First-principles data

Calculations on Ru/Si-terminated CsCl-type RuSi(110) precovered with 14.4 Si per nm², with SiH3CH3 adsorbed (0.97 nm² cell) with optB88-vdW//rev-vdW-DF2 (remark: the same calculation in rev-vdW-DF2 missed its lab check on clean surfaces) yield a ΔE_ads (negative for stable adsorption) of -0.37 eV. Calculations on AlHMe2 adsorbed on bare monoclinic ZrO2(-111) (coverage 0.75 per nm², intact) with RPBE-D3//r2SCAN+rVV10 (remark: not checked against measurements; counts from the monomer, though the vapour can be largely dimers) yield a binding energy to the surface (negative if bound) of -2.21 eV. With r2SCAN+rVV10//rev-vdW-DF2, we obtain for SiH(CH3)3 adsorbed on N(CH3)2-precovered Mo(110) with 4.5 N(CH3)2 per nm² (1.12 nm² cell) (remark: the same calculation in rev-vdW-DF2 missed its lab check on clean surfaces) a ΔE_ads (negative for stable adsorption) of -0.37 eV. Calculations on pyridine adsorbed on GaN(0001), with three Cl for every four top Ga atoms (coverage 0.95 per nm², intact) with r2SCAN+rVV10 (remark: not checked against measurements; the slab has an unscreened polarization field) yield a binding energy to the surface (negative if bound) of -0.39 eV.